Computed values

formula  space group  system  theory  transition level above valence band (+1/-1) [eV]  transition level below conduction band (+1/-1) [eV]
xenotime YPO4  I41/amd  F on O's site  DFT-HSE06  4.77  3.05